Simulation summary

According to HSE06, Co(i) in rutile GeO2 (remark: a lower state may be missing; less sure for a partly filled d or f shell; the host's gap may be too narrow; this method missed its lab check) has a transition level above valence band (+3/+2) of 1.45 eV, a transition level below conduction band (+3/+2) of 2.33 eV, a transition level above valence band (+2/+1) of 2.99 eV and a transition level below conduction band (+2/+1) of 0.79 eV.
According to r2SCAN, N on Si's site with added H near the interface of SiO2 on Si0.75Ge0.25(001) strained to Si (within Si0.75Ge0.25, 2.4 Å from interface no. 1) (remark: one site in one model; includes a wider rearrangement of the stack; not checked against measurements) has a passivation reaction energy (negative if exothermic) exchanging atoms with H2 molecules (Fermi level at mid-gap of Si0.75Ge0.25) of -0.24 eV.
At the r2SCAN+rVV10 level, the band of the O-H stretch of OH bonded to two Zr (one mode per cell) at the reacting site after the step O-H* + HfCl4 → O-HfCl3* + HCl on hydroxylated m-ZrO2(-111) surface at a bridging OH coverage of 4.5 nm⁻² (supercell cross-section 1.3 nm²) (remark: the product may have lower forms) shows a mean length of the stretching bonds of 0.968 Å and a Cartesian force constant between the bond's two atoms (along the bond) of 47.2 eV/Å².
At the RPBE level, a Si dangling bond (backed by two Si and one Ge, a centre of the Pb family) near the interface of SiO2 on Si0.5Ge0.5(001) strained to Si (0.9 Å into the Si0.5Ge0.5 from interface 1, total charge 0, reaction: Si• + HF → Si-F + H) (remark: one path at one site in one model; the released atom ends up bonded, not free; an end point may not be fully relaxed; the path dips below its end; not checked against measurements) shows an energy of the final state relative to the neutral dangling bond alone and HF in the gas of 0.17 eV.
According to r2SCAN + harmonic transition-state theory, an added carbon atom in amorphous Ti42C17N41 (ensemble average over cells, tunneling effects ignored) (remark: not checked against measurements; the glass itself settled at a site, which makes this unsure; a most stable site has a host atom moved to another place, and a lower one may have been missed; an unconverged hop may be higher; the glass itself settled at a saddle, which makes this unsure; one hop may have a higher saddle; exchange with the host's own atoms wasn't searched, and may be easier; for H in metallic glasses such barriers are mostly above the measured ones; a learned potential made the glass; may be off by several orders of magnitude) has a log10 of the diffusivity in m²/s (25 °C) of -59.8, a log10 of the diffusivity in m²/s (100 °C) of -49.1 and a log10 of the diffusivity in m²/s (400 °C) of -30.2.
At the all-electron r2SCAN ΔSCF on r2SCAN+rVV10 geometries level, a C atom (bonded to 3 H and S; one of 2 alike) of gaseous dimethyl disulfide (Me2S2) (in the isolated-molecule limit) shows a core-level C 1s binding-energy shift (relative to C bonded to 4 H in gaseous CH4) of 0.25 eV.
At the r2SCAN level, a Ga atom (bonded to 5 O; 2.33 Å from the defect) at interstitial H (charge -1; as a hydroxyl; nearest metals Zn at 2.3 Å, Ga at 2.3 Å, In at 2.5 Å, Ga at 2.8 Å and Ga at 3.0 Å) in In-Ga-Zn oxide (amorphous, 1:4:1 metal atomic ratio) (remark: such values missed their lab check; a learned potential made the glass; metals trap two of the electrons, and in HSE06 such forms are almost never as stable as charge +1) shows a quadrupole coupling C_Q of ⁷¹Ga of 22.8 MHz and a field-gradient asymmetry η of 0.29.
According to HSE06 ΔSCF on r2SCAN geometries, B(Si)–Sc(Si) in 4H-SiC (4H polytype, charge 0, on the Si site with 4 C at 1.88 to 1.89 Å, atom: C with 1 B at 1.61 Å, 1 C at 1.84 Å, 2 Si at 1.99 to 2.00 Å and 1 Sc at 2.34 Å, 1.6 Å from the defect) (remark: such values missed their lab check) has a core-level C 1s binding-energy shift (relative to the same site in the perfect crystal) of 1.41 eV and a core-level C 1s binding-energy shift (relative to the mean over C's sites in the perfect crystal) of 1.38 eV.
At the PBEsol level, O grain-boundary diffusion in the Σ = 11 (113)[1-10] symmetric tilt GB of FCC Al (remark: the same calculation in r2SCAN missed its lab check) shows an activation energy including any defect formation (along [1-10]) of 0.69 eV, an activation energy including any defect formation (along [33-2]) of 0.88 eV, an activation energy in the easiest direction minus the bulk's of -0.35 eV and an activation energy in the easiest direction minus the bulk's, plus the segregation energy of -0.43 eV.
At the HSE06 on r2SCAN+rVV10 geometries level, O-doped wurtzite Al0.75Sc0.25N with O on 6.25% of anion sites and charge-compensating vacancies on 2.08% of cation sites ((0001) film, equibiaxial strain +3%, one SQS realization (Al35Sc12N45O3), lowest unconstrained path found for polarization switching in 48 f.u.) shows a calculated band gap (at the transition state) of 4.0 eV.
At the ωB97M-V//r2SCAN+rVV10 level, the reaction Al(TMEDA)* + 3 F* → Al vacancy + AlF3(TMEDA)(g) (TMEDA = tetramethylethylenediamine) at a top Al atom (originally bonded to 5 F) on AlF3 (amorphous) (1.39 nm^2 surface supercell) (remark: not checked against measurements; a state may be metastable; one site of one small amorphous model) shows a desorption energy of the etch product of 4.12 eV.
At the r2SCAN ΔSCF on r2SCAN+rVV10 geometries level, a surface Rh atom (bonded to 9 Rh, and to Cl of the adsorbate; level with the adsorbate-free surface's top heavy atom; one of 6 alike) beside intact adsorbed WCl6 on bare Rh(111) (coverage 1.01 per nm²) (remark: its lab check passed, but had no case like this; at best metastable, as a reacted form is lower) shows a core-level Rh 3d5/2 binding energy (from the Fermi level, calibrated to one measured line) of 306.96 eV, a core-level Rh 3d5/2 binding-energy shift (relative to the substrate's own line) of -0.26 eV, an initial-state part of the Rh 3d5/2 shift (relative to the substrate's own line) of -0.36 eV and a final-state (screening) part of the Rh 3d5/2 shift (relative to the substrate's own line) of 0.10 eV.